First-principles data

compound & case & theory & remark & log10(sr) at 300 °C, with sr the reactive sticking coefficient without blocking by the layer \\
\hline
reaction Ru(EtCp)(dmpd)* → Ru(CH3C(CH)CHC(CH2)CH3)(EtCp)* + H* on Ru(0001) precovered with 7.5 CO per nm² & 1.59 nm² cell, dmpd: 2,4-dimethylpentadienyl & harmonic transition-state theory on r²SCAN+rVV10//rev-vdW-DF2 & the same calculation in rev-vdW-DF2 missed its lab check on clean surfaces' barriers; any barrier to entering the layer is left out; may be too fast, as any rise to the separated fragments isn't counted & 0.0 \\